{"formula": "SnSiSSe3", "case": "sheet, +2.4% biaxial strain in its plane", "xc": "r2SCAN meta-GGA", "remark": "doubtful", "electron affinity [eV]": 5.75}
{"formula": "Mo2Ta2TiSe10", "sg": "P3m1", "xc": "rev-vdW-DF2", "volume [Å³/atom]": 21.0}
{"formula": "intermetallic LaGa2", "sg": "P6/mmm", "case": "+0.5% (0001) biaxial strain", "measured": "unstrained LaGa2 (P6/mmm): band gap = 0 eV (a metal, no gap)", "xc": "DFT (PBEsol)", "theoretical band gap [eV]": 0.00}
{"formula": "intermetallic MnCu3", "sg": "Cmmm", "xc": "DFT (PBEsol)", "remark": "not the ground state", "theoretical band gap [eV]": 0.00}
{"formula": "K3Mo2O7I", "sg": "P63/mmc", "case": "using the K3Mo2O7Br cell parameters", "xc": "HSE03", "theoretical band gap [eV]": 3.65}
{"formula": "intermetallic Co3RhAl4", "sg": "Im-3m", "case": "-1.5% (110) biaxial strain", "xc": "DFT (PBE)", "remark": "doubtful", "energy relative to the unstrained cell [meV/atom]": 7.064}
{"formula": "Sr2MnP2O9", "sg": "P21/m", "xc": "r2SCAN meta-GGA", "magnetic moment [μB/atom]": 0.21}
{"formula": "C49 titanium disilicide", "case": "+0.75% (001) biaxial strain", "xc": "DFT (PBEsol)", "longest distance from Si to its first shell of neighbours [Å]": 3.111, "strain normal to the (001) plane [%]": -0.396}
{"formula": "silver(I) bromide", "case": "2D sheet", "xc": "GFN1-xTB (tight binding)", "mean in-plane Young's modulus of the sheet [N/m]": 13.81}
{"formula": "sodium copper iodide Na3CuI4", "sg": "P-43m", "xc": "r2SCAN meta-GGA", "static dielectric constant": 4.6}
{"formula": "aluminum indium phosphide Al3InP4", "sg": "P-43m", "case": "under biaxial strain of +1% in the (001) plane, other dimensions fixed", "xc": "B3LYP", "theoretical band gap [eV]": 3.11}
{"formula": "indium aluminum antimonide InAlSb2", "sg": "P3m1", "xc": "DFT (PBEsol)", "volume [Å³/atom]": 31.8}